Computed values

According to HSE12s+SOC, ordered In$_{0.5}$Ga$_{0.5}$Sb (Pmm2) (remark: doubtful) has a mean Fermi velocity of 12.41 10⁵ m/s. At the DFT (LDA) level, CdBe3S3Se (Pmm2) (remark: without LO-TO splitting) shows a top optical phonon of 622 cm⁻¹. According to DFT-r2SCAN, BaSrW$_{2}$O$_{8}$ (I$\bar{4}$) has a bulk modulus of 68 GPa. At the DFT-HSE06 level, ZrMn$_{4}$Cu (F$\bar{4}$3m) shows a calculated band gap of 0.00 eV. At the DFT-r2SCAN level, CaYPt$_{2}$ (P4/mmm) (uniaxial strain ∥ [001]: -1.5%) shows a density of states within about 0.2 eV of the Fermi level of 0.403 states/eV per atom, a mean Fermi velocity of 7.456 10⁵ m/s, an energy relative to the unstrained cell of 1.206 meV/atom and a uniaxial stress, positive in tension of -1.381 GPa. At the SevenNet-0 (machine-learned potential) level, CaGeIn$_{4}$O$_{8}$ (R3m) shows a shear modulus (Hill average) of 26.19 GPa, a Young's modulus (Hill average) of 71.76 GPa, an elastic constant C11 of 166.4 GPa, an elastic constant C12 of 95.12 GPa, an elastic constant C13 of 62.25 GPa and an elastic constant C33 of 100.7 GPa. At the DFT-r2SCAN level, Ge$_{2}$BiSbSe$_{5}$ (Cm) (under uniaxial strain of +1% in the [100] direction, other dimensions fixed) shows a mean distance to the nearest neighbour of 2.609 Å, a shortest distance from Se to its first shell of neighbours of 2.487 Å and a longest distance from Se to its first shell of neighbours of 3.475 Å. According to DFT-r2SCAN, InGa$_{4}$P$_{3}$As$_{2}$ (R3m) (1.5 GPa) has a volume of 21.9 Å³ per atom. According to TPSSh, Ca$_{6}$SnO$_{8}$ (Fm$\bar{3}$m) (4.5 GPa) has a calculated smallest direct gap of 4.611 eV. At the DFT-r2SCAN level, magnesium orthostannate (Pbam) shows a volume of 11.1 Å³ per atom. According to r2SCAN+D4, Ga$_{5}$AlN$_{6}$ (Cmmm) (+1% biaxial strain parallel to (001)) has a calculated smallest direct gap of 1.757 eV. At the DFT-r2SCAN level, β1-Cu3Al (Fm-3m) (+0.75% uniaxial strain along [111]) shows a density of states within about 0.2 eV of the Fermi level of 0.256 states/eV per atom, a mean Fermi velocity of 12.20 10⁵ m/s, an energy relative to the unstrained cell of 0.577 meV/atom and a uniaxial stress, positive in tension of 2.074 GPa. At the r2SCAN+D3(BJ) level, Sc$_{4}$SSe$_{3}$Te$_{2}$ (R3m) shows a mean electron mass of 0.71 electron masses. At the PET-MAD-S 1.6 (machine-learned potential) level, hexagonal molybdenum monophosphide shows a lowest optical phonon at the zone centre (negative if imaginary) of 340.9 cm⁻¹. At the PET-OMat-S (machine-learned potential) level, RuPdSi (F-43m) shows an energy of formation of -0.43 eV per atom. According to DFT-PBEsol, InBSb$_{2}$ (P$\bar{4}$m2) (uniaxial strain ∥ [100]: -2%) has a density of states within about 0.2 eV of the Fermi level of 0.158 states/eV per atom, an energy relative to the unstrained cell of 1.505 meV/atom and a uniaxial stress, positive in tension of -1.013 GPa.